First-principles data

| Crystal | Symmetry | Method | Result |
|---|---|---|---|
| C5 Ge1 Sn1 V5 | #25 | r²SCAN | mass per unit volume 5.123 g cm⁻³; mean nearest-neighbor separation 2.011 Å; unit-cell edge length a 3.276 Å; b-axis lattice constant 3.277 Å; unit-cell parameter c 15.28 Å; average V-site bond length (first coordination sphere) 1.953 Å |
| B1 S1 | #186 | r2SCAN+rVV10 | mass per unit volume 3.034 g cm⁻³; mean nearest-neighbor separation 1.901 Å; unit-cell edge length a 3.439 Å; unit-cell parameter c 4.581 Å; closest interatomic contact involving boron 1.901 Å |
| intermetallic Mo3Ir2 | #123 | r²SCAN | mass per unit volume 14.79 g cm⁻³; mean nearest-neighbor separation 2.726 Å; unit-cell edge length a 2.736 Å; unit-cell parameter c 20.17 Å; average Mo-site bond length (first coordination sphere) 2.825 Å |
| intermetallic Ba5Ga5Al | #187 | r²SCAN | mass per unit volume 5.066 g cm⁻³; mean nearest-neighbor separation 3.123 Å; unit-cell edge length a 6.115 Å; unit-cell parameter c 10.75 Å; average Al-site bond length (5 nearest neighbors) 3.549 Å |